According to HSE06, an O vacancy with added N near the interface of amorphous Al2O3 on amorphous InGa3Zn2O8 (4.9 Å into the amorphous InGa3Zn2O8 from interface 1) (remark: one site in one model; this method missed its lab check) has an isotropic 14N hyperfine parameter at the most spin-polarized atom in charge state +2 of 30.8 MHz.